{"compound": "Ga5Al3As8", "space_group": "#160", "system": "+1% uniaxial deformation along [11-20], cell otherwise fixed", "method": "DFT-r2SCAN", "conduction-band effective mass [m0]": 0.08}
{"compound": "GaBNAs", "space_group": "Cmm2", "method": "mTASK", "remark": "doubtful", "directional harmonic mean hole mass ⟨1/mh*⟩⁻¹ [m0]": 0.812}
{"compound": "Cd3BeSe4", "space_group": "#160", "method": "BEEF-vdW", "conduction-band effective mass [m0]": 0.09}
{"compound": "BaSrO2", "space_group": "#187", "method": "AM05", "calculated band gap [eV]": 2.7}